First-principles data

Compound & Space group & Case & Functional & Remark & Result \\
\hline
laitakarite (Bi$_{4}$Se$_{3}$) & - & oxygen substituting for selenium (3-fold site), 1/12 substitution & r2SCAN+D3(BJ) & - & lattice constant a 4.234 Å; lattice constant c 40.47 Å; mean distance from the doped site to its 3 nearest neighbours 2.316 Å; change in volume per atom -2.215 % \\
BiSbSeTe2 & R3m & sheet, 3 layers & PET-OMat-S+D3(BJ) (machine-learned potential) & - & cleavage energy 0.35 J/m2 \\
Sn$_{6}$Au$_{3}$Ni$_{2}$Pd & P$\bar{3}$m1 & (10$\bar{1}$0)-oriented surface, thickness t = 7.1 Å & HSEsol & - & work function 4.27 eV \\
Fe4PtNi3 & P4/mmm & Pd substituting for Ni (site 1 of 3), 1 in 12 & r²SCAN & - & substitution energy 0.10 eV \\
YBaNO & Pca2$_{1}$ & (100)-oriented surface, thickness t = 3.6 Å & mBEEF & - & electron affinity 1.59 eV \\
Hf12TeS3 & P1 & - & HSE06 & - & density of states within about 0.4 eV of the Fermi level 0.469 states/eV per atom; energy of mixing from Hf3Te and Hf3S in the I-4 structure 21.91 meV/atom \\
Al$_{2}$AgAu$_{2}$Ca & P$\bar{3}$m1 & (11$\bar{2}$0)-oriented surface, thickness t = 11.1 Å & HSE06 & doubtful: it includes the strain energy of another functional's geometry & surface energy 1.03 J/m2 \\
Pb$_{2}$U & Cmmm & - & LDA & - & magnetic moment 0.86 μB/atom \\